Computed values

- HfIr (P4/mmm): GGA-PBEsol volume 17.0 Å³ per atom
- rhombohedral Mg3HgSe2Te2 (R3m): HSE computed smallest direct gap 1.228 eV
- hexagonal VSe (P63/mmc): MACE-MPA-0 (machine-learned potential) (remark: not the ground state) lowest optical phonon at the zone centre (negative if imaginary) 159.9 cm⁻¹
- orthorhombic Sc3ZrN4 (Cmmm), in the unit cell of Sc3TiN4: GGA-PBEsol resistivity at 300 K 8.1 μΩ cm
- monoclinic LaLuS2F2 (C2/m): WC (remark: doubtful: it includes the strain energy of another functional's geometry) formation energy -3.07 eV per atom
- V3Pd (Cmmm): SevenNet-l3i5 (machine-learned potential) shear modulus (Hill average) 32.03 GPa, Young's modulus (Hill average) 90.97 GPa, Poisson's ratio (Hill average) 0.420, longitudinal speed of sound in a polycrystal 5.489 km/s, transverse speed of sound in a polycrystal 2.036 km/s, elastic Debye temperature 286.0 K
- monoclinic Zn2HgAsI3 (Pm): AM05 computed band gap 0.78 eV
- cubic Rb2PdH6 (Fm-3m), under an applied pressure of 3 GPa: r²SCAN static dielectric constant 4.8